Computed values

* Ag2BeSiS4 (I-4, No. 82), missing sulfur atom: r2SCAN with HSE06 band edges (remark: further charges may be stable) ZPL position for electron capture by a center of charge +2 2.21 eV, Franck-Condon shift d_FC for capture of an electron by a center of charge +2 0.77 eV, mean phonon energy of the q → q − 1 electron-capture transition with q = +2 30 meV, classical nonradiative multiphonon (NMP) barrier for electron capture in charge state +2 0.67 eV, PL peak position for radiative electron capture by the +2 charge state 1.44 eV, emission linewidth at room temperature for electron capture by the +2 charge state 0.50 eV
* α-tin selenide (Pnma, No. 62), lithium on the tin site: DD-RSH-CAM (−1/0) thermodynamic transition level above the valence band edge 0.00 eV, (−1/0) thermodynamic transition level below the conduction band edge 0.96 eV
* Ba3(BO3)As (P6_3/mmc, No. 194), missing oxygen atom: r2SCAN with HSE06 band edges (remark: further charges may be stable) ZPL position for electron capture by a center of charge +1 1.46 eV, Franck-Condon shift d_FC for capture of an electron by a center of charge +1 0.74 eV, mean phonon energy of the q → q − 1 electron-capture transition with q = +1 69 meV, lower limit of the Huang-Rhys parameter for electron capture at q = +1 10.7, classical nonradiative multiphonon (NMP) barrier for electron capture in charge state +1 0.17 eV, PL peak position for radiative electron capture by the +1 charge state 0.72 eV
* 6H-BaFeO3(0001) slab (P6_3/mmc, No. 194), terminated by a half-occupied layer of Fe over 3 O: DFT (r2SCAN) local magnetic moment of the topmost Fe atoms 3.21 μ_B
* Ca2AlTaO6 (P21/c), (010) surface, ending in 2 O over Ca, from the bulk band edges: DFT (r2SCAN) ionization potential (IP) 7.2 eV
* zirconium antimonide Zr3Sb (I-4, No. 82), (100) surface plane, terminated by Zr over Sb: DFT (r2SCAN) average surface stress (f_xx + f_yy)/2 (positive in tension) 0.7 N/m
* CH3CoNa3O7P2(100) slab (P2_1/m, No. 11), terminated by O (out of PO) over 2 H, C, P (out of PO) and Na, from the bulk band edges: r2SCAN+rVV10 ionization potential (IP) 4.7 eV
* lanthanum aluminate (Cmcm, No. 63), fluorine on the oxygen site, on the 8f position with (x, y, z) = (0, 0.31, 0.09): hybrid DFT (HSE06) (remark: further charges may be stable) (−1/+1) thermodynamic transition level above the valence band edge 5.30 eV, (−1/+1) thermodynamic transition level below the conduction band edge 0.78 eV
* indium nitride (F-43m, No. 216), missing indium atom: r2SCAN with HSE06 band edges (remark: further charges may be stable) no. of unpaired electrons for defect charge +2 1
* zinc-blende gallium arsenide (F-43m, No. 216), pair made of zinc on the gallium site and selenium on the arsenic site: DFT (r2SCAN) association energy ((Se_As–Zn_Ga)^{0} formed from Se_As^{+1} + Zn_Ga^{-1}, positive = bound) 0.51 eV
* strontium iridium oxide SrIr2O6 (P-31m, No. 162), (0001) surface plane, terminated by a half-occupied layer of Sr over 3 O: DFT (r2SCAN) local magnetic moment of the topmost Ir atoms 0.66 μ_B
* SbPO4 (P21/m), (010) surface, ending in O over SbPO2, from the bulk band edges: r2SCAN+rVV10 electron affinity (EA) 3.7 eV
* NiS2O6F2 (P-3, No. 147): hybrid DFT (HSE06) calculated 1L band gap 5.93 eV
* beta-potassium borohydride(110) slab, terminated by 2 H over KB: DFT (r2SCAN) outward shift δz of outer H atoms with respect to mid-slab 0.02 Å
* silicon, zinc hopping between interstitial positions, diamond-cubic, q=+2: CCSD(T) embedded in RPA+ E_m (3D) 0.44 eV
* CdAlAsSe (R3m, No. 160), carbon on the arsenic site: hybrid DFT (HSE06) (−1/0) thermodynamic transition level above the valence band edge 0.07 eV, (−1/0) thermodynamic transition level below the conduction band edge 1.93 eV
* C12H10Li2N4O10 (P2_1/m, No. 11): hybrid DFT (HSE06) calculated 1L band gap 4.12 eV
* Ba2InSbSe5 (Cmc2_1, No. 36), electron self-trapping: r2SCAN+rVV10 (remark: By its imaginary polar vibration the perfect crystal would distort at 0 K, and these numbers are for the undistorted form; no self-trapped carrier was found) polaron binding energy 0.00 eV
* θ-Al2O3 (C2/m), N on O's site next to a vacancy of Al: hybrid DFT (HSE06) (remark: N_O–v_Al(-3) may not be converged; N_O–v_Al can rearrange into a lower defect) total magnetic moment in charge state -3 1 μ_B
* BaCuScSeS2(100) slab (Cmcm, No. 63), terminated by BaCuScSeS2 over BaCuScSeS2, from the bulk band edges: DFT (r2SCAN) electron affinity (EA) 3.0 eV
* zirconium titanium carbide Zr2TiC3 (P-3m1, No. 164), (10-12) surface plane, terminated by Zr2TiC3 over Zr2TiC3: DFT (r2SCAN) work function φ 4.2 eV
* WRu3 intermetallic (P6_3/mmc, No. 194), (10-11) surface plane, terminated by 2 Ru over WRu: DFT (r2SCAN) work function φ 4.4 eV
* Al0.733Rh0.267P (F-43m), random alloy: DFT (r2SCAN) V/N 20 A^3/atom
* wurtzite BeTe (P63mc), (11-20) surface, ending in BeTe over BeTe: DFT (r2SCAN) outward shift δz of outer Be atoms with respect to mid-slab -0.48 Å, outward shift δz of outer Te atoms with respect to mid-slab 0.12 Å
* cadmium beryllium oxide Cd2BeO3 (Cmc2_1, No. 36): r2SCAN with HSE06 band edges p-type pinning level above the valence band edge 0.63 eV, depth of the n-type pinning level below E_C -1.25 eV
* UV3O10 (P-1), (100) surface, ending in 2 O over O, from the bulk band edges: hybrid DFT (HSE06) ionization potential (IP) 7.3 eV
* samarium chromium boride SmCrB4 (Pbam, No. 55), (211) surface plane, terminated by 2 B over SmCrB2: DFT (r2SCAN) (remark: 4f moments left out) local magnetic moment of the topmost Cr atoms 2.41 μ_B
* O1-lithium titanium disulfide(10-10) slab, terminated by S over LiTi: DFT (r2SCAN) local magnetic moment of the topmost Ti atoms 0.23 μ_B
* yttrium arsenide Y4As3 (R-3m, No. 166): r2SCAN+rVV10 ΔH_f -1.5 eV atom⁻¹
* Cu2HgSnSe3S (Cm, No. 8), missing copper atom, in the growth regime where the defect forms most readily: r2SCAN with HSE06 band edges formation energy at the VBM for charge state 0 0.66 eV, formation energy at the VBM for charge state -1 0.73 eV
* gold aluminum telluride AuAlTe2 (Ibam, No. 72), electron self-trapping: r2SCAN+rVV10 (remark: no self-trapped carrier was found) polaron binding energy 0.00 eV
* full-Heusler Co2MnSi(111) slab, terminated by Co over Si: DFT (r2SCAN) work function φ 3.8 eV